DFT results

AgRhS2 [P21/m], (11-1) surface by r2SCAN+rVV10 -> surface energy 0.82 J/m2
Zn2Cu5Ge [I4/mmm] by anisotropic Eliashberg theory in r2SCAN -> superconducting temperature by anisotropic Eliashberg theory in r2SCAN 0.0 K